With a mean-field microkinetic model on r2SCAN+rVV10//rev-vdW-DF2 (worse than guessing on published processes), we obtain for thermal ALD of Pt on Pt(111) using PtF₆ and Si₂H₆ (doses: 10 Pa for 2 s then 100 Pa for 10 s, with 5 s purges) (remark: this model missed its lab check; some by-products' volatility is assumed; saturation is unsure, as dense layers rebuild the surface; self-limited growth) a net Pt deposition per ALD cycle at 300 °C of 5.3 atoms/nm² and a net Pt deposition per ALD cycle at 400 °C of 6.9 atoms/nm².